DFT-r2SCAN run on lithium hexafluorophosphate (R-3) (remark: without LO-TO splitting) finished: maximum zone-center phonon frequency (no LO-TO splitting) = 810 cm^-1
DFT-r2SCAN run on CaGaIrO6 (P-31c) (remark: without LO-TO splitting) finished: maximum zone-center phonon frequency (no LO-TO splitting) = 740 cm^-1
DFT-r2SCAN run on Ge2LaNi2 (I4/mmm) (remark: without LO-TO splitting) finished: maximum zone-center phonon frequency (no LO-TO splitting) = 236 cm^-1
DFT-r2SCAN run on tetragonal terbium phosphate (remark: without LO-TO splitting) finished: maximum zone-center phonon frequency (no LO-TO splitting) = 1055 cm^-1 [expt.: highest zone-centre phonon = 1049 cm⁻¹ (zircon, single crystal, 298 K, highest Raman-active mode, B1g internal; 11 of 12 expected Raman modes observed, polarized Raman)]
DFT-r2SCAN run on Ag4Ge2MnS7 (Cc) (remark: without LO-TO splitting) finished: maximum zone-center phonon frequency (no LO-TO splitting) = 414 cm^-1
DFT-r2SCAN run on La10S19 (P42/n) (remark: without LO-TO splitting) finished: maximum zone-center phonon frequency (no LO-TO splitting) = 415 cm^-1
DFT-r2SCAN run on CaTi2O5 (Pmmn) (remark: without LO-TO splitting) finished: maximum zone-center phonon frequency (no LO-TO splitting) = 883 cm^-1
r2SCAN+rVV10 run on Bi3Se4 (R-3m) (remark: without LO-TO splitting) finished: maximum zone-center phonon frequency (no LO-TO splitting) = 159 cm^-1
DFT-r2SCAN run on AuLa3S7Si (P63) (remark: without LO-TO splitting) finished: maximum zone-center phonon frequency (no LO-TO splitting) = 541 cm^-1
DFT-r2SCAN run on B2Mg3O8Pd (C2/m) (remark: without LO-TO splitting) finished: maximum zone-center phonon frequency (no LO-TO splitting) = 1433 cm^-1
DFT-r2SCAN run on hexagonal Fe3Ge (remark: without LO-TO splitting) finished: maximum zone-center phonon frequency (no LO-TO splitting) = 292 cm^-1
r2SCAN+rVV10 run on GeSiF6 (Fmmm) (remark: has imaginary modes; without LO-TO splitting) finished: maximum zone-center phonon frequency (no LO-TO splitting) = 733 cm^-1